## In2Ir3SnY3 (Amm2, #38)
r²SCAN results
DOS at the Fermi level (SOC included): 0.62 per eV per atom

## CrMo2Ta (P4mm, #99)
r²SCAN results
DOS at the Fermi level (SOC included): 0.46 per eV per atom

## AuMg8Pt2 (Immm, #71)
r²SCAN results
DOS at the Fermi level (SOC included): 0.32 per eV per atom

## In2Se4SnY (P2/m, #10)
r²SCAN+rVV10 results
DOS at the Fermi level (SOC included): 0.30 per eV per atom

## Al3NbPt12 (P4/mmm, #123)
r²SCAN results
DOS at the Fermi level (SOC included): 0.43 per eV per atom
binding energy per atom relative to free atoms (SOC included): 5.64 eV per atom

## IrPd2Zn5 (I4/mmm, #139)
r²SCAN results
DOS at the Fermi level (SOC included): 0.25 per eV per atom

## Pt2SiSr2 (C2/c, #15)
r²SCAN results
DOS at the Fermi level (SOC included): 0.38 per eV per atom

## C5Ta6 (P3112, #151)
r²SCAN results
DOS at the Fermi level (SOC included): 0.26 per eV per atom
binding energy per atom relative to free atoms (SOC included): 8.27 eV per atom

## Zr5Pb3P (P63/mcm)
r²SCAN results
DOS at the Fermi level (SOC included): 0.48 per eV per atom

## In2Pt9Rh (P4/mmm, #123)
r²SCAN results
DOS at the Fermi level (SOC included): 0.87 per eV per atom

## Ca2CuPt3 (P63/mmc, #194)
r²SCAN results
DOS at the Fermi level (SOC included): 0.43 per eV per atom
binding energy per atom relative to free atoms (SOC included): 4.76 eV per atom

## Au4SbSn (P1, #1)
r²SCAN results
DOS at the Fermi level (SOC included): 0.36 per eV per atom

## BHf2InZr (P4/mmm, #123)
r²SCAN results
DOS at the Fermi level (SOC included): 0.50 per eV per atom

## Cl14FrHf (P1, #1)
r²SCAN+rVV10 results
DOS at the Fermi level (SOC included): 0.50 per eV per atom

## Hf3S6Sc (C2/m, #12)
r²SCAN results
DOS at the Fermi level (SOC included): 0.47 per eV per atom
binding energy per atom relative to free atoms (SOC included): 5.83 eV per atom

## Sc4W2Si3C3 (C2/c)
r²SCAN results
DOS at the Fermi level (SOC included): 0.29 per eV per atom
binding energy per atom relative to free atoms (SOC included): 6.31 eV per atom

## CrTa2W (Fm-3m, #225)
r²SCAN results
DOS at the Fermi level (SOC included): 0.89 per eV per atom
binding energy per atom relative to free atoms (SOC included): 6.50 eV per atom

## Ni5Ir4Si4 (I4/m)
r²SCAN results
DOS at the Fermi level (SOC included): 0.59 per eV per atom
binding energy per atom relative to free atoms (SOC included): 5.58 eV per atom

## Ca3Ge2In3Pt (P-62m, #189)
r²SCAN results
DOS at the Fermi level (SOC included): 0.25 per eV per atom

## In4MgSn5 (P4/mmm, #123)
r²SCAN results
DOS at the Fermi level (SOC included): 0.47 per eV per atom

## BaMgAu4Sn2 (R-3m)
r²SCAN results
DOS at the Fermi level (SOC included): 0.33 per eV per atom

## Ca2InRh4Sn3 (P-4m2, #115)
r²SCAN results
DOS at the Fermi level (SOC included): 0.47 per eV per atom

## Al4AuCa2Pt (Amm2, #38)
r²SCAN results
DOS at the Fermi level (SOC included): 0.38 per eV per atom

## F6LiO2Re2 (C2, #5)
r²SCAN results
DOS at the Fermi level (SOC included): 0.23 per eV per atom